Computed values

Y₂FeRuO₇ in Imma, calculated at 300 K by r2SCAN+U -> cutoff frequency for 50% of the phonon heat transport in 100 nm grains 70 cm⁻¹, cutoff frequency for 90% of the phonon heat transport in 100 nm grains 322 cm⁻¹
yttrium aluminium monoclinic (YAM), calculated at 600 K by DFT (r2SCAN) -> cutoff frequency for 50% of the phonon heat transport in 100 nm grains 48 cm⁻¹, cutoff frequency for 90% of the phonon heat transport in 100 nm grains 383 cm⁻¹
BaCaS₂ in R3̄m, calculated at 600 K by r2SCAN+rVV10 -> cutoff frequency for 50% of the phonon heat transport in 100 nm grains 67 cm⁻¹, cutoff frequency for 90% of the phonon heat transport in 100 nm grains 173 cm⁻¹
CoMnCrO₄ in P4₁22, calculated at 300 K by r2SCAN+U -> cutoff frequency for 50% of the phonon heat transport in 100 nm grains 115 cm⁻¹, cutoff frequency for 90% of the phonon heat transport in 100 nm grains 291 cm⁻¹
MgP in P42/mnm, at 300 K by DFT (r2SCAN) -> cutoff frequency for 50% of the phonon heat transport in 100 nm grains 100 cm⁻¹, cutoff frequency for 90% of the phonon heat transport in 100 nm grains 241 cm⁻¹
Sr₂HfS₄ in Pbam, calculated at 300 K by r2SCAN+rVV10 -> cutoff frequency for 50% of the phonon heat transport in 100 nm grains 68 cm⁻¹, cutoff frequency for 90% of the phonon heat transport in 100 nm grains 155 cm⁻¹
CaSeO₃ (calcium selenite) in Pnma, calculated at 600 K by DFT (r2SCAN) -> cutoff frequency for 50% of the phonon heat transport in 100 nm grains 76 cm⁻¹, cutoff frequency for 90% of the phonon heat transport in 100 nm grains 206 cm⁻¹
Mg₂CdZn₂Se₅ in Imm2, calculated at 300 K by r2SCAN+rVV10 -> cutoff frequency for 50% of the phonon heat transport in 100 nm grains 52 cm⁻¹, cutoff frequency for 90% of the phonon heat transport in 100 nm grains 115 cm⁻¹
CaPtGeO6 in P-31c, at 300 K by DFT (r2SCAN) -> cutoff frequency for 50% of the phonon heat transport in 100 nm grains 91 cm⁻¹, cutoff frequency for 90% of the phonon heat transport in 100 nm grains 155 cm⁻¹
MgZnGeO₄ in P4₁22, calculated at 600 K by DFT (r2SCAN) -> cutoff frequency for 50% of the phonon heat transport in 100 nm grains 82 cm⁻¹, cutoff frequency for 90% of the phonon heat transport in 100 nm grains 201 cm⁻¹
Ba3In2P4 in Pnnm, at 600 K by r2SCAN+rVV10 -> cutoff frequency for 50% of the phonon heat transport in 100 nm grains 43 cm⁻¹, cutoff frequency for 90% of the phonon heat transport in 100 nm grains 100 cm⁻¹
Ca3AlN3 in P21/c, at 300 K by DFT (r2SCAN) -> cutoff frequency for 50% of the phonon heat transport in 100 nm grains 87 cm⁻¹, cutoff frequency for 90% of the phonon heat transport in 100 nm grains 271 cm⁻¹